Simulation summary

Formula & Case & Functional & Remark & Result \\
\hline
gas-phase reaction Ni(EtCp)2 → Ni(EtCp)(CH3) + cyclo[C(CH2)CHCHCHCH] & - & ωB97M(2)//PBE0-D3(BJ) & the same calculation in ωB97M-V missed its lab check on main-group barriers; the saddle lies below the separated products; a bond opens before this saddle, over an unknown barrier & activation enthalpy at 298 K (one step) 283.2 kJ/mol \\
native oxide of tungsten, modeled as amorphous WO₃ with 4.1 OH per nm² & reaction Hf(NMe2)4 → HfC8H24N4(H2)* (in which the surface's O-H bond parts, with what it took from the surface in brackets; Hf(NMe2)4 = tetrakis(dimethylamido)hafnium) at a full inhibitor layer of (dimethylamino)trimethylsilane (bound by SiMe3(NMe2) + H* → SiC3H9* + C2H7N; 2.7 per nm²), lateral cell area 1.46 nm², under 10 Pa of gas & transition-state theory on r²SCAN+rVV10 & not checked against measurements; a higher saddle may lie on the way; from a constrained structure, not a true saddle; one patch of a glass that a learned potential made; the product can fall back, so it assumes a further step that takes 1 s; with estimated vibrations & log10 of the net rate per site in s⁻¹ at 150 °C, ignoring competing reactions -35.9; log10 of the net rate per site in s⁻¹ at 250 °C, ignoring competing reactions -32.6; log10 of the net rate per site in s⁻¹ at 350 °C, ignoring competing reactions -30.4 \\
gas-phase reaction Rh(EtCp)(cod) → Rh(cod) + EtCp & cod: 1,5-cyclooctadiene & a collision-limit estimate on PBE0-D3(BJ) & not checked against measurements & upper-bound log10 k(p→∞) at 200 °C, with k in s⁻¹ -20.3; upper-bound log10 k(p→∞) at 300 °C, with k in s⁻¹ -13.0; upper-bound log10 k(p→∞) at 400 °C, with k in s⁻¹ -7.9 \\
amorphous oxide with a metal composition of In:Ga:Zn = 5:1:3 & In atom (bonded to 5 O; 3.34 Å from the defect) at an O vacancy (charge 0; the missing O was bonded to 2 In and 2 Zn; nearest metals In at 1.4 Å, Zn at 1.8 Å, Zn at 2.6 Å, In at 2.6 Å and Zn at 3.1 Å) & HSE06 on r²SCAN geometries & such values missed their lab check, which had only other elements; a learned potential made the glass & ¹¹⁵In quadrupole coupling C_Q (eQV_zz/h) 232 MHz \\